Task: estimate the r2SCAN + T-matrix result for the Mo_{C} defect in 4H-silicon carbide (4H crystal, +2 charged defect, Mo relaxes away from the C h-site, interstitial-like with an adjacent vacancy) (remark: not checked against measurements; the defect's scattering is probably a little low; a weak resonance can come from the cell's size).
Answer: resonance frequency for phonon scattering 3.3 THz

Q: What does PBEsol (partly with r2SCAN force constants) + T-matrix give for the O_{N} defect in 2H-aluminum nitride (q = -1, O displaced from the lattice site after relaxation) (remark: not checked against measurements; the defect's scattering is probably a little low; a weak resonance can come from the cell's size)?
A: The resonance frequency for phonon scattering is 2.8 THz.

Task: estimate the PBEsol (partly with r2SCAN force constants) + T-matrix result for the Sb_{B} defect in boron nitride (BN) (F-43m, #216) (charge state +1, 1 unpaired electron) (remark: not checked against measurements; the defect's scattering is probably a little low; a weak resonance can come from the cell's size; leaves out scattering by the defect's spin or reorientation; from a small supercell, whose images affect the defect strongly).
Answer: resonance frequency for phonon scattering 3.6 THz

Q: What does PBEsol (partly with r2SCAN force constants) + T-matrix give for the H_{i} defect in cubic aluminum arsenide (charge state +1) (remark: not checked against measurements; the defect's scattering is probably a little low; a weak resonance can come from the cell's size; rough, as an atom is too loosely held to be harmonic)?
A: The resonance frequency for phonon scattering is 0.60 THz.

Task: estimate the r2SCAN + T-matrix result for the Si_{i} defect in carbon (C) (Fd-3m, #227) (neutral defect with 2 unpaired electrons) (remark: not checked against measurements; leaves out scattering by the defect's spin or reorientation).
Answer: resonance frequency for phonon scattering 9.2 THz

Task: estimate the PBEsol (partly with r2SCAN force constants) + T-matrix result for the Hf_{Al} defect in α-alumina (charge state q = 0, spin S = 1/2) (remark: not checked against measurements; leaves out scattering by the defect's spin or reorientation; the force constants are rough; sensitive to a small gap between the defect's levels).
Answer: resonance frequency for phonon scattering 3.1 THz

Task: estimate the r2SCAN + T-matrix result for the Zn_{i} defect in cubic gallium arsenide (charge state +2) (remark: not checked against measurements; the defect's scattering is probably a little low; a weak resonance can come from the cell's size).
Answer: resonance frequency for phonon scattering 3.6 THz

Q: What does PBEsol (partly with r2SCAN force constants) + T-matrix give for the Y_{Al} defect in zincblende aluminum phosphide (uncharged) (remark: not checked against measurements; from a small supercell, whose images affect the defect strongly)?
A: The resonance frequency for phonon scattering is 1.8 THz.

Task: estimate the HSE06 (partly with r2SCAN force constants) + T-matrix result for a vacancy on P's site in zincblende gallium phosphide (F-43m, #216) (charge state +1) (remark: not checked against measurements; the defect's scattering is probably a little low; a weak resonance can come from the cell's size; a lower structure may have been missed; this charge state may not be the stable one; rough, as an atom is too loosely held to be harmonic).
Answer: resonance frequency for phonon scattering 1.2 THz

Task: estimate the PBEsol (partly with r2SCAN force constants) + T-matrix result for the H_{i} defect in silicon-I (charge state -1) (remark: not checked against measurements; from a small supercell, whose images affect the defect strongly).
Answer: resonance frequency for phonon scattering 2.9 THz

Q: What does HSE06 (partly with r2SCAN force constants) + T-matrix give for the As_{O} defect in rocksalt magnesium oxide (+1 charge state with 2 unpaired e⁻) (remark: not checked against measurements; the defect's scattering is probably a little low; a weak resonance can come from the cell's size; leaves out scattering by the defect's spin or reorientation)?
A: The resonance frequency for phonon scattering is 3.7 THz.

Task: estimate the HSE06 (partly with r2SCAN force constants) + T-matrix result for Ru on Ga's site in wurtzite GaN (P63mc) (charge +1) (remark: not checked against measurements; the defect's scattering is probably a little low; a weak resonance can come from the cell's size; from a small supercell, whose images affect the defect strongly).
Answer: resonance frequency for phonon scattering 3.4 THz

Task: estimate the HSE06 (partly with r2SCAN force constants) + T-matrix result for the C_{In} defect in ZB indium arsenide (charge state +1) (remark: not checked against measurements; the defect's scattering is probably a little low; a weak resonance can come from the cell's size; from a small supercell, whose images affect the defect strongly).
Answer: resonance frequency for phonon scattering 2.7 THz

Q: What does PBEsol (partly with r2SCAN force constants) + T-matrix give for a vacancy on O's site in β-gallium oxide (C2/m, #12) (uncharged defect, 3-coordinated O site shared by two Ga octahedra) (remark: not checked against measurements; a lower structure may have been missed; this charge state may not be the stable one)?
A: The resonance frequency for phonon scattering is 1.3 THz.

Q: What does r2SCAN + T-matrix give for the Pt_{In} defect in zincblende indium phosphide (charge state -1) (remark: not checked against measurements; the defect's scattering is probably a little low; a weak resonance can come from the cell's size; rough, as its electronic state depends on the k-points)?
A: The resonance frequency for phonon scattering is 1.3 THz.

Task: estimate the r2SCAN + T-matrix result for O on N's site in wurtzite InN (P63mc) (charge +1) (remark: not checked against measurements; the defect's scattering is probably a little low; a weak resonance can come from the cell's size).
Answer: resonance frequency for phonon scattering 5.5 THz